Simulation summary

Compound & Space group & Case & Functional & Remark & Result \\
\hline
anatase TiO2 & I41/amd & N on O's site next to Y on Ti's site, charge +1, spin 1/2, about Cs symmetry, nucleus: Y with 5 O at 2.12 to 2.26 Å and 1 N at 2.42 Å, part of the defect, 2.42 Å from the atom with the most spin & DD-PBE0 on HSE06 geometries & the isotropic part lacks core polarization & ⁸⁹Y isotropic hyperfine coupling constant 4.00 MHz; A$_{dip}$(⁸⁹Y) (A∥ = A$_{iso}$ + 2A_dip) -0.54 MHz \\
amorphous Ga-Zn oxide (Ga:Zn = 2:1) & - & O atom (bonded to 2 Ga and 1 Zn; 3.91 Å from the defect) at an O vacancy holding one H (charge -1; as H on metal; the missing O was bonded to 3 Ga; nearest metals Ga at 1.5 Å, Ga at 1.7 Å, Ga at 2.1 Å, Zn at 3.6 Å and Ga at 3.6 Å) & r2SCAN meta-GGA & such values missed their lab check; a learned potential made the glass; metals trap two of the electrons & C_Q(¹⁷O) 5.04 MHz; η$_{Q}$ 0.25 \\
monoclinic Hf$_{0.5}$Zr$_{0.5}$O$_{2}$, space group P21/c, with Y on 3.12% and P on 3.12% of cation sites & - & no applied stress, one SQS realization with cell contents Hf$_{15}$Zr$_{15}$YPO$_{64}$ & GGA-PBEsol & - & average low-frequency dielectric constant at constant strain 19.5; smallest principal component of the clamped static dielectric tensor 16.5; intermediate principal static κ at fixed strain 20.4; largest principal low-frequency dielectric constant, clamped (fixed strain) 21.8 \\
SiOₓ glass (x = 1.5, simulated as Si$_{44}$O$_{66}$) & - & one He atom, at the minimum-energy site of one simulation cell, centre 3.02 Å from the closest atom of the guest-free glass, closest contact He···O = 3.03 Å & rev-vdW-DF2 on r2SCAN+rVV10 geometries & not checked against measurements; the glass is a bond-switching model & solution energy (relative to the free gas, negative if bound) -0.05 eV \\
C_Si near the interface of 4H-SiC(11$\bar{2}$0) capped with nitrided SiO$_{2}$ & - & d = 0.9 Å into 4H-SiC from interface 1 & HSE06 hybrid DFT & one site in one model; this method missed its lab check & trap energy E$_{T}$ − E$_{V}$ for the +1/0 transition, with E$_{V}$ of 4H-SiC 0.01 eV \\
alpha-Ge & - & complex of a substitutional As impurity and a substitutional Sb impurity, global-minimum configuration found for each charge state & DD-r2SCAN & - & V$_{rel}$ (q = 0) 14.4 Å³; dE_f/dε for biaxial strain in the (001) plane, tension positive, q = 0 -87 meV/%; lowest slope of formation energy vs. tensile strain among defect orientations, uniaxial stress along [110], charge 0 -64 meV/%; highest slope of formation energy vs. tensile strain among defect orientations, uniaxial stress along [110], charge 0 -21 meV/% \\
gas-phase silylation Ni(Me-amd)2 + Si2H6 → Ni(Me-amd)(SiH3) + SiH3N(C(CH3)(NCH3))(CH3) & - & Me-amd: N,N'-dimethylacetamidinate & PW6B95-D3(BJ)//ωB97X-D3(BJ) & not checked against measurements; spin-contaminated; a far lower saddle may exist & H(TS) − ΣH(isolated starting reactants) at 298 K for step 1 of 2 on the singlet path 56.5 kJ/mol \\
first transition state in the aqueous cleavage of the Si-N bond of SiF2-NH in the ring SiF2NH(SiH2NH)3 (a cluster model of silicon nitride) by H3PO4 & - & 3 further explicit waters, etchant at 1 mol/L, associative path; at this point: Si-O forms and H transfer & ωB97M-V/SMD//B3LYP-D4 & - & Wiberg bond order between the central Si and the leaving N 0.83; q$_{IAO}$(central Si) 1.92 e; net atomic charge of the leaving N from IAO population analysis -1.19 e; Wiberg bond order of the Si–O bond being formed 0.17 \\
reaction SiHCl$_{3}$* → SiHCl$_{2}$* + Cl* on Ru/Si-terminated CsCl-type RuSi(110) precovered with 14.4 Si per nm² & - & slab cell with a surface area of 0.97 nm² & harmonic transition-state theory on RPBE//rev-vdW-DF2 & the surface itself rearranges & 300 °C reverse rate constant per site at unit coverages, log10(k/s⁻¹) -0.2; common logarithm of the reaction probability per molecule striking the surface from the gas at 300 °C -14.5 \\
CH2OH adsorbed on Ir(211) precovered with 12.8 F per nm² & - & 1.09 nm² cell & RPBE//rev-vdW-DF2 & the same calculation in rev-vdW-DF2 missed its lab check on clean surfaces & formation energy taking CH$_{4}$(g), H$_{2}$O(g) and H$_{2}$(g) as reference states 0.90 eV \\
amorphous oxide of In and Ga in the atomic ratio 3:1 & - & O atom (bonded to 3 In and 1 Ga; 2.90 Å from the defect) at interstitial H (charge -1; as a hydroxyl; nearest metals Ga at 2.3 Å, Ga at 2.4 Å, In at 2.8 Å, In at 3.0 Å and In at 3.1 Å) & r2SCAN meta-GGA & such values missed their lab check; a learned potential made the glass; it may ionize in a larger cell; metals trap two of the electrons, and in HSE06 such forms are almost never as stable as charge +1 & C_Q(¹⁷O) 2.38 MHz; η$_{Q}$ 0.45 \\
intact Si–Si bond near the interface between SiO$_{2}$ and relaxed Si$_{0.5}$Ge$_{0.5}$(001) & - & 0.7 Å into the Si0.5Ge0.5 from interface 2, total charge 0, reaction: Si-Si + H2O → Si-OH + H-Si & HSE06 + transition-state theory with a kT/h prefactor & one path at one site in one model; not checked against measurements & log₁₀ of the forward reaction rate (s⁻¹) including zero-point energy at 125 °C -8.4; log₁₀ of the forward reaction rate (s⁻¹) including zero-point energy at 400 °C 0.5; log10(k$_{rev}$/s⁻¹) with zero-point energy correction at 125 °C -6.0; log10(k$_{rev}$/s⁻¹) with zero-point energy correction at 400 °C 1.9 \\
Al7BN8 & Cm & Ir on B's site, an ordered alloy & r2SCAN meta-GGA & - & minimum Ir–N interatomic distance in charge state +2 1.93 Å; displacement of Ir from the lattice site in charge state +2 0.29 Å; minimum Ir–N interatomic distance in charge state +1 2.02 Å; displacement of Ir from the lattice site in charge state +1 0.32 Å; minimum Ir–N interatomic distance in charge state 0 2.10 Å; displacement of Ir from the lattice site in charge state 0 0.31 Å \\
GeTe & R3m & polar rhombohedral structure, uniaxial tension along [2$\bar{1}$$\bar{1}$0], other stresses relaxed & r2SCAN meta-GGA & - & deformation energy ΔE at 1% strain in tension 0.6 meV/atom; deformation energy ΔE at 2.5% strain in tension 3.6 meV/atom \\
Zn$_{7}$MgSe$_{8}$ & F$\bar{4}$3m & Ba-on-Mg substitution, ordered alloy & DD-RSH-CAM & - & lowest stable net charge 0.00 e \\
Ni2Al3 & P-3m1 & (11-20) surface, D513 structure, 16.0 Å slab, relaxed in the 1×1 cell, cut between atomic planes 2.00 Å apart, with Ni and Al outermost on both sides, for the Al atom 0.05 Å below the outermost atom & r2SCAN meta-GGA & - & outward displacement from the ideal bulk position -0.01 Å; lateral atomic relaxation from the bulk-truncated position 0.04 Å; Bader charge 1.41 e; d$_{min}$(Al-Ni) 2.411 Å \\